When ZrS₂ (space group P6₃mc, No. 186) (-0.5% (0001) biaxial strain) is calculated with rev-vdW-DF2, the atomic volume is 22.5 Å³ per atom.
When CaAu₅Si₂ (space group Immm, No. 71) (under uniaxial strain of +0.5% in the [010] direction) is calculated with GGA-PBEsol, the atomic volume is 18.6 Å³ per atom.
When FeAu (space group Pm-3m, No. 221) is calculated with PBEsol+DMFT (remark: not the ground state), the computed VBM–CBM gap is 0.00 eV.
When Ti₂FeIr₂PdTl₂ (space group P-4m2, No. 115) is calculated with PET-OMat-S (machine-learned potential), the bulk modulus B0 is 165 GPa.
We ran AM05 on CaSeO₄ (space group I4₁/a, No. 88) and found that its direction-averaged hole mass mh (harmonic mean) is 6.441 m_0.
We ran PBE0 on HfSnSe₄ (space group P-3m1, No. 164) (-1% (0001) biaxial strain) and found that its computed Eg^dir is 2.424 eV.
When Ga4N2PAs (space group P3m1) (P3m1 order with 30% unlike pairs) is calculated with r²SCAN, the atomic volume is 16.2 Å³ per atom.
We ran r2SCAN+D3(BJ) on BaAgNaSe₂ (space group Cmme, No. 67) and found that its computed VBM–CBM gap is 1.53 eV.